the reaction HfCp(NH)Cl* → Hf(NH)Cl* + (Cp)* on Hf/N-terminated HfN(100) was studied in rev-vdW-DF2 (remark: this method missed its lab check; the barrier may be too low, as DFT didn't follow the whole path; a much lower path may exist; DFT didn't follow the whole path), where its Ea from the adsorbed reactant equals 1.47 eV. CCHCHCHCCHCHC adsorbed on Pt(111) was studied in rev-vdW-DF2 (remark: this method missed its lab check), where its E_f (vs. CH₄(g), H₂(g)) equals 8.39 eV. The Ga_{Si}–Ga_{Si} pair in alpha-quartz SiO₂ (charge -1, spin 1/2, about C1 symmetry, nucleus: Si with 4 O at 1.58 to 1.63 Å, 3.62 Å from the atom with the most spin) was studied in r²SCAN on HSE06 geometries (remark: the isotropic part lacks core polarization), where its ²⁹Si isotropic hyperfine coupling constant equals 1.82 MHz and its anisotropic part b of the silicon-29 hyperfine interaction (where A∥ = a + 2b) equals -0.31 MHz. The band of the symmetric Ru-C stretch of CH bonded to two C and Ru (one mode per cell) at the reacting site after the step RuCp2 → Ru(C5H5)* + C5H5* on O/Ir(111) at θ = 1/4 ML, fcc hollow sites, (2×2) (1.0 nm² supercell) was studied in r²SCAN+rVV10 (remark: such values missed their lab check in r2SCAN+rVV10; the product may have lower forms), where its ω_harm equals 344 cm⁻¹ and its harmonic wavenumber with deuterium substituted for hydrogen equals 329 cm⁻¹. The Mg_{C}–Be_{C} pair in diamond (C) (charge -2, atom: C with 3 C at 1.51 to 1.55 Å, 1 Be at 1.61 Å and 1 Mg at 2.25 Å, 1.6 Å from the defect) was studied in HSE06 ΔSCF on r²SCAN geometries (remark: such values missed their lab check; one k-point can split like atoms by about 0.3 eV), where its C 1s core-level shift relative to the perfect crystal equals -3.11 eV. Within DD-PBE0 on HSE06 geometries, Fe on Si's site in zinc-blende SiGe (F-43m) (an ordered alloy, charge -2, spin 2, about Td symmetry, nucleus: Si with 4 Ge at 2.38 to 2.40 Å, 3.94 Å from the atom with the most spin, mean of 12 alike) is found to have a spin density integrated over the atom's Voronoi cell of 0.031 electrons. Within harmonic transition-state theory on r²SCAN+rVV10//rev-vdW-DF2, the reaction Ni(CH2CHCH2)(Cp)* → Ni(CH2CHCH)(Cp)* + H* on Ni-terminated δ-Ni2Si(100) (axes b < a < c) precovered with 13.4 Si per nm² (1.05 nm² surface supercell) (remark: the same calculation in rev-vdW-DF2 missed its lab check on clean surfaces' barriers; the surface itself rearranges; may be too fast, as any rise to the separated fragments isn't counted) is found to have a decadic logarithm of the forward rate coefficient in s⁻¹ at 200 °C of -1.0, a decadic logarithm of the forward rate coefficient in s⁻¹ at 300 °C of 1.5, a decadic logarithm of the forward rate coefficient in s⁻¹ at 400 °C of 3.3 and a reactive sticking coefficient at 300 °C (log10) of 0.0. The Siᵢ–Sb_{Si} pair in c-Si (spin-polarized, total moment 0 μB at charge state +1 and 1 μB at charge state 0, not the lowest-energy structure but a metastable one at charge state +1) was studied in DD-r²SCAN (remark: it has rearranged away from the named sites), where its offset ΔQ of the potential energy curve minima for charge states +1 and 0 equals 1.31 amu^½ Å and its peak atomic displacement for the +1/0 charge-state pair equals 0.09 angstrom.